First-principles data

Within scalar-relativistic ωB97M-V, the As–W pair (neutral atoms, isolated) (pair energy minus the sum of the isolated-atom energies, lowest state found) (remark: not checked against measurements) is found to have an interaction energy (0.8 Å apart) of 488.1 eV and an interaction energy (0.9 Å apart) of 298.4 eV. the Cs–Bi pair (neutral atoms, isolated) (pair energy minus the sum of the isolated-atom energies, lowest state found) was studied in scalar-relativistic MP2 (remark: not checked against measurements; lacks spin-orbit coupling, which matters here), where its interaction energy (2 Å apart) equals 10.65 eV, its interaction energy (2.2 Å apart) equals 5.093 eV, its interaction energy (2.4 Å apart) equals 2.380 eV, its interaction energy (2.6 Å apart) equals 1.116 eV, its interaction energy (2.8 Å apart) equals 0.252 eV and its interaction energy (3 Å apart) equals -0.313 eV. the Li–Cu pair (neutral atoms, isolated) (pair energy minus the sum of the isolated-atom energies, lowest state found) was studied in scalar-relativistic r2SCAN (remark: not checked against measurements), where its interaction energy (1.3 Å apart) equals 2.902 eV, its interaction energy (1.4 Å apart) equals 1.393 eV, its interaction energy (1.5 Å apart) equals 0.317 eV, its interaction energy (1.6 Å apart) equals -0.461 eV and its interaction energy (1.8 Å apart) equals -1.414 eV. the Al–Bi pair (neutral atoms, isolated) (pair energy minus the sum of the isolated-atom energies, lowest state found) was studied in scalar-relativistic Hartree-Fock (remark: not checked against measurements; lacks spin-orbit coupling, which matters here), where its interaction energy (1 Å apart) equals 140.3 eV, its interaction energy (1.1 Å apart) equals 91.64 eV, its interaction energy (1.2 Å apart) equals 61.35 eV, its interaction energy (1.3 Å apart) equals 41.89 eV, its interaction energy (1.4 Å apart) equals 28.97 eV and its interaction energy (1.5 Å apart) equals 20.16 eV.